DFT results

| crystal | case | theory | remark | core-level C 1s binding energy (from the Fermi level, calibrated to one measured line) [eV] |
|---|---|---|---|---|
| clean (0001) surface of ruthenium | C atom (bonded to O and W, and to 2 Ru of the surface) of intact adsorbed W(CO)6, coverage 0.99 × 10¹⁴ cm⁻² | r²SCAN ΔSCF on r²SCAN+rVV10 geometries | its lab check passed, but had no case like this; at best metastable, as a reacted form is lower | 285.40 |